First-principles data

compound, case, method, remark, d_min(Ga–N) [angstrom], maximum Ga–N bond length [angstrom], gallium–carbon bond distance to the adsorbate [angstrom]
"GaN(10-10), with one NH2 on each top Ga and one H on each top N", "surface Ga atom (bonded to 3 N, and to C of the adsorbate; 1.7 Å below the adsorbate-free surface's top heavy atom) beside reacted CO (turned into CH2NO (with NH2 from the slab, on Ga)), coverage 1.01 per nm²", r²SCAN+rVV10, other products may be lower, 1.95, 1.96, 2.03